First-principles data

Task: estimate the r2SCAN result for the (111) surface of La3In5 [Cmcm] (ending in La over La and 2 In).
Answer: isotropic surface stress f (tensile positive) 0.9 N/m